DFT results

Q: What does PBE give for LiO₂V in I4₁/amd, #141 (+2.4% axial strain in the [110] direction)?
A: The mean strain normal to the load axis is -0.650 %.

Q: What does PBEsol give for As₂Ga₅P₃ in R3m, #160 (-1% axial strain in the [0001] direction)?
A: The mean strain normal to the load axis is 0.193 %.

Q: What does PBEsol give for HfNb5N6 in P-6m2 (+1.2% uniaxial strain along [11-20])?
A: The mean strain normal to the load axis is -0.280 %.

Task: estimate the PBE result for CdMnSe2 in R-3m (+1.5% uniaxial strain along [0001]).
Answer: mean strain normal to the load axis -0.491 %

Task: estimate the r²SCAN result for Ba2ZrTiO6 in P4/mmm (+3% uniaxial strain along [110]).
Answer: mean strain normal to the load axis -0.665 %

Task: estimate the PBEsol result for N₆NbTa₅ in P6̄, #174 (-1.2% axial strain in the [112̄0] direction).
Answer: mean strain normal to the load axis 0.324 %

Task: estimate the PBE result for La₂PbS₄ in I4̄2d, #122 (+3% axial strain in the [110] direction).
Answer: mean strain normal to the load axis -1.016 %

Q: What does PBE give for AlGa₆P₇ in R3m, #160 (+3% axial strain in the [112̄0] direction)?
A: The mean strain normal to the load axis is -0.660 %.

Task: estimate the PBEsol result for 2H-CSi (+1.2% axial strain in the [11̄00] direction).
Answer: mean strain normal to the load axis -0.170 %

Task: estimate the PBEsol result for InN (+2.4% axial strain in the [0001] direction).
Answer: mean strain normal to the load axis -0.627 %

Task: estimate the PBEsol result for alpha-Ga2O3 in R-3c (+1.5% uniaxial strain along [1-100]).
Answer: mean strain normal to the load axis -0.467 %

Task: estimate the LDA result for O₉ReW₂ in P3̄m1, #164 (-2% axial strain in the [112̄0] direction).
Answer: mean strain normal to the load axis 0.716 %

Q: What does PBEsol give for Zr2GeSiO8 in I-4 (-3.6% uniaxial strain along [001])?
A: The mean strain normal to the load axis is 0.934 %.

Task: estimate the PBEsol result for CdMg₃S₃Se₃Zn₂ in P31m, #157 (+1.2% axial strain in the [0001] direction).
Answer: mean strain normal to the load axis -0.343 %

Q: What does PBE give for CoFeNi2 in P4mm (+1% uniaxial strain along [001])?
A: The mean strain normal to the load axis is -0.337 %.

Q: What does rev-vdW-DF2 give for Br₃Cr in R3̄, #148 (-1.5% axial strain in the [11̄00] direction)?
A: The mean strain normal to the load axis is 0.331 %.